- hydrogen-terminated 4H-SiC(0001) with one Si-H bond per top-layer Si atom, etch step (*C)SiH3 → *CH + SiH2(g) (SiH2 leaving; once the site has reacted with 2 H2), lateral cell size: 0.98 nm²: r²SCAN+rVV10 (remark: may include the relief of strain in an etched pit; on the hexagonally stacked one of this polytype's two terraces) zero-point correction to the reaction energy to the separated products -0.13 eV
- (100) surface of Si₀.₅Ge₀.₅ in the 2×1 reconstruction with one Cl at each end of every dimer, etch step (*Si)GeCl3 + H(g) → *Si• + GeHCl3(g) (H• breaking the last Ge-Si back bond, from the Ge side; once the site has reacted with 2 Cl2), at a site with one Ge that starts bonded to Cl at 2.18, Cl at 2.18, Cl at 2.20, Cl at 2.77 and Si at 2.53 Å, whose 2.53 Å bond breaks, 1.22 nm² cell: r²SCAN+rVV10 (remark: includes the strain of a crowded layer; may include the relief of strain in an etched pit; one random arrangement of the alloy; other bonds change too) change in zero-point energy from isolated reactants to isolated products 0.20 eV
- As₂Se₃ with an amorphous structure, reaction Se-Se + HF → Se-F + H-Se of one molecule with one Se-Se bond, at one 2.35 Å bond picked for a low transition state, for a low product and as typical, with the attacked Se bonded to 1 Se and 1 As, and the leaving Se to 1 Se and 1 As at an angle of 101° to the bond: r²SCAN+rVV10 (remark: a learned potential made the glass; other bonds change too; the attacked bond doesn't fully break) zero-point energy correction to the reaction energy (relative to the free gas and the empty glass) -0.02 eV
- mono-H-terminated Ge(110), one H per top-layer Ge, etch step (*Ge)(*GeH)2GeH + F(g) → (*Ge)(*GeH)2Ge• + HF(g) (F• taking H), in-plane supercell area: 1.36 nm2: r²SCAN+rVV10 change in zero-point energy from the separated reactants to the separated products 0.05 eV
- mono-Cl-terminated Si(111), one Cl per top-layer Si, etch step Cl(g) → Cl (on the site's own Si), with the surface's Si-Si and Si-Si (the named bond) parted, and Si-Cl formed (the first reaction of Cl• near the Si-Si back bond of (*Si)2SiCl2; once the site has reacted with 1 Cl2), in-plane supercell area: 1.15 nm2: r²SCAN+rVV10 (remark: an adsorbed atom starts beneath the surface; includes the strain of a crowded layer; its electronic state is in doubt; without the halogen atom's spin-orbit coupling) change in zero-point energy from the separated reactants to the product 0.00 eV
- clean GaSb(110) slab, etch step (*Sb)2(*SbCl)GaCl → the surface without it + GaCl(g) (GaCl leaving; once the site has reacted with 1 Cl2), in-plane supercell area: 1.58 nm2: r²SCAN+rVV10 zero-point correction to the reaction energy to the separated products -0.05 eV
- NH₂/H-terminated GaN(10-10) (one NH₂ per surface Ga, one H per surface N), etch step *Ga + *NH + HCl(g) + H2O(g) → *Ga-Cl + *NH-H + H2O(g) (HCl splitting its H-Cl bond over Ga and NH, with H2O as the proton's relay), lateral cell size: 0.99 nm²: r²SCAN+rVV10 change in zero-point energy from isolated reactants to isolated products 0.17 eV
- hydroxylated Al₂O₃(0001) of the α phase, with 15.3 bridging OH groups per nm², reaction O-H* + SnMe(NMe2)3 → O-SnMe(NMe2)2* + HNMe2 (first ligand exchange), computational cell spanning 1.37 nm^2: r²SCAN+rVV10 (remark: other bonds change too) zero-point vibrational energy (ZPVE) correction to the energy of reaction, from separated reactants to separated products 0.05 eV